Q: What does r2SCAN+U give for nickel(II) chromite (space group R3̄m, rhombohedral)?
A: The shear modulus of elasticity is 66 GPa and the E is 177 GPa.